At the PBEsol level, LaZrN₂ (R3̄m) (biaxially strained by +1.5% in the (0001) plane) shows a density of states within about 0.2 eV of the Fermi energy of 0.265 states/eV per atom, a mean Fermi speed of 7.503 10⁵ m/s, a strain energy per atom of 6.148 meV atom⁻¹ and a direction-averaged in-plane stress σ_ip (positive for tension) of 4.605 GPa.
At the AM05 level, Mg4FeSTe4 (I-4) shows a density of states within about 0.2 eV of the Fermi energy of 0.524 states/eV per atom, a spin polarization near E_F of -100 % and a maximum local spin moment of 3.227 μB.
According to PBEsol, SrCu₄P₃ (P4/mmm) has a density of states within about 0.2 eV of the Fermi energy of 0.282 states/eV per atom.
At the HSE12s level, SrAgSn (P6̄2m) shows a density of states within about 0.2 eV of the Fermi energy of 0.383 states/eV per atom.
At the r²SCAN level, Dy₆Al₂O (Fm3̄m) shows a density of states within about 0.2 eV of the Fermi energy of 1.888 states/eV per atom, a spin polarization near E_F of -58.43 % and a maximum local spin moment of 4.685 μB.
At the PBEsol level, Zr₃In₂ (R3̄m) (pressure: 2 GPa) shows a density of states within about 0.2 eV of the Fermi energy of 1.007 states/eV per atom.
At the r²SCAN level, CoIr4Zn (P4/mmm) (on the lattice of CoPt4Zn) shows a density of states within about 0.2 eV of the Fermi energy of 0.946 states/eV per atom, a spin polarization near E_F of 0.52 % and a maximum local spin moment of 2.021 μB.
According to TASK, SnGeCSi₅ (P222) (+3% strain along [001], no Poisson relaxation) has a density of states within about 0.2 eV of the Fermi energy of 0.076 states/eV per atom.
According to PBEsol+U, Sr2Ti2Sb2OF2 (I4/mmm) (+2.25% biaxial strain in the (001) plane) has a density of states within about 0.2 eV of the Fermi energy of 0.399 states/eV per atom.
According to PBEsol, AuCu₂Sn₄ (R3̄m) has a density of states within about 0.2 eV of the Fermi energy of 0.395 states/eV per atom.
At the vdW-DF2 level, Fe₃Co₃Pt₄ (P3m1) shows a density of states within about 0.2 eV of the Fermi energy of 1.062 states/eV per atom, a spin polarization near E_F of -40.47 % and a maximum local spin moment of 2.709 μB.
According to LDA, PtPdHgIn (Pmmm) (at 16 GPa) has a density of states within about 0.2 eV of the Fermi energy of 0.423 states/eV per atom and a mean Fermi speed of 6.758 10⁵ m/s.
According to PBEsol, Co₃Ir₂Si₅ (C2/m) has a density of states within about 0.2 eV of the Fermi energy of 0.504 states/eV per atom.
According to HSE06, CoNiP (P4/nmm) (+1.5% biaxial strain in the (100) plane) (remark: doubtful: the average over energy may be far from the value at the Fermi level itself, and can even change the other way) has a density of states within about 0.2 eV of the Fermi energy of 0.073 states/eV per atom.
At the r²SCAN level, Rh3Zn2Bi (P-3m1) shows a density of states within about 0.2 eV of the Fermi energy of 0.492 states/eV per atom.
At the PBEsol level, MnB4 (Pnnm) (+2% biaxial strain in the (100) plane) shows a density of states within about 0.2 eV of the Fermi energy of 0.172 states/eV per atom, a spin polarization near E_F of -21.94 %, a maximum local spin moment of 0.586 μB, a strain energy per atom of 11.97 meV atom⁻¹ and a direction-averaged in-plane stress σ_ip (positive for tension) of 14.31 GPa.